Calculations on Rb₂MnTiS₄ (space group Fddd, #70) with r2SCAN+rVV10 yield an electrons per atom (filled shells, Rb 4p) of 6.0, a band centre from the valence band top (filled shells, Rb 4p) of -10.92 eV, an electrons per atom (filled shells, Mn 3d) of 5.3, a band centre from the valence band top (filled shells, Mn 3d) of -2.73 eV, an electrons per atom (filled shells, Ti 3d) of 2.7 and an electrons per atom (filled shells, S 3p) of 4.9.
Calculations on Ti₄CuZnN₂ (space group P6̄m2, #187) with r²SCAN yield an interband ε2 (0.5 eV) of 47, an interband ε2 (0.75 eV) of 46, an interband ε2 (1 eV) of 43, an interband ε2 (1.25 eV) of 28, an interband ε2 (1.5 eV) of 20 and an interband ε2 (2 eV) of 16.
With r2SCAN+rVV10, we obtain for RbZnScTe3 (space group Cmcm) a mean Bader charge (Rb) of 0.80 e, a mean Bader charge (Zn) of 0.52 e, a mean Bader charge (Sc) of 1.72 e and a mean Bader charge (Te) of -1.01 e.
Calculations on C₁₆H₂₆Co₂O₄P₂ (space group P1̄, #2) with r2SCAN+rVV10 yield an energy above hull of 198 meV/atom, a cohesive energy of 4.50 eV/atom and a density of 1.56 g/cm³.